Ba5Sr2Ca5 (C2/m); BEEF-vdW; N(E) within ~0.4 eV of EF 1.488 states/eV per atom
HfSHBr (R3m); r2SCAN+D3(BJ); atomic volume 17.5 Å3/atom
Ta2NbAl2 (P4/mbm), (100) surface, 13.9 Å film; GGA-PBEsol; γ_surf 2.75 J m⁻²
InGaSn2 (P4/mmm), Zn substituting for In, 1 in 8; r²SCAN (remark: doubtful: the cells may differ in a second way, such as a distortion that only some of them made, so their differences needn't come from the stated change); substitution energy E_sub 1.05 eV